Computed values

We ran r2SCAN on the (10-17) intermetallic Pd4Ag3 surface (space group R-3m) and found that its adsorption energy of whole O2 in r2SCAN is -0.77 eV. When the (114) surface of Pd4Au3In (space group I4/mmm) is calculated with r2SCAN, the adsorption energy of whole O2 in r2SCAN is -0.48 eV. We ran r2SCAN on the (001) surface of V3PdCu (space group I4mm) and found that its adsorption energy of whole O2 in r2SCAN is -0.97 eV.